Simulation summary

Compound, Space group, Case, Theory, Result
ZnGa2S4 (zinc thiogallate), P-3m1, at 4 GPa, HSE06+D3, cell volume per atom 18.8 A^3/atom
Ag-Cu-In compound Ag2CuIn4, C2/m, -, PET-OMat-S (machine-learned potential), K_0 53 GPa
strontium ruthenium iron oxide (Sr3RuFe2O9), P-3m1, "(11-20) biaxial strain, ε = -0.5%", r2SCAN, calculated E_g 0.00 eV
Pt-Ni compound Pt4Ni5, I4/mmm, "(001) biaxial strain, ε = -0.8%", MEAM (force field), strain energy 1.304 meV atom⁻¹; mean in-plane stress σ_∥ (positive = tensile) -2.083 GPa